compound	symmetry	system	functional	remark	result
TiW7	No. 123	Pd at infinite dilution	r2SCAN	it replaces W	heat of solution at saturation 1.87 eV; change of volume -0.1 Å³ per solute atom
dicobalt nitride	No. 58	dilute oxygen-on-nitrogen substitution	r2SCAN	-	heat of solution at saturation 1.37 eV; change of volume 5.7 Å³ per solute atom
Mg5Pd2	No. 194	Al at infinite dilution	r2SCAN	it replaces Mg	heat of solution at saturation -0.02 eV; change of volume -6.2 Å³ per solute atom
Mn5SiB2	No. 140	Cu at infinite dilution	r2SCAN	it replaces Mn	heat of solution at saturation 0.76 eV; change of volume 2.8 Å³ per solute atom; solute moment 0.1 μB
tetragonal SRO	No. 140	Hf at infinite dilution	r2SCAN	it replaces Ru	heat of solution at saturation 0.03 eV; change of volume 7.2 Å³ per solute atom
IrO2	P42/mnm	dilute Mn solute	r2SCAN	it replaces Ir	heat of solution at saturation 0.33 eV; change of volume -4.1 Å³ per solute atom; solute moment 2.5 μB
LaRu2As2	No. 139	Sn at infinite dilution	r2SCAN	it replaces As	heat of solution at saturation 0.66 eV; change of volume 5.4 Å³ per solute atom
Ca3Rh8B6	No. 69	Cu at infinite dilution	r2SCAN	it replaces Rh	heat of solution at saturation 0.77 eV; change of volume -1.9 Å³ per solute atom
NiPdGe	No. 129	Ga at infinite dilution	r2SCAN	it replaces Ge	heat of solution at saturation -0.18 eV; change of volume -0.7 Å³ per solute atom
L12 Ni3Pt	No. 221	Zr at infinite dilution	r2SCAN	it replaces Ni	heat of solution at saturation 1.91 eV; change of volume 10.1 Å³ per solute atom; solute moment -0.1 μB
Ti2AlO	No. 194	Sn at infinite dilution	r2SCAN	it replaces Al	heat of solution at saturation 0.15 eV; change of volume 4.8 Å³ per solute atom
kagome Fe3Sn2	R-3m	dilute Mg solute	r2SCAN	it replaces Sn	heat of solution at saturation 0.53 eV; change of volume -3.2 Å³ per solute atom; solute moment -0.1 μB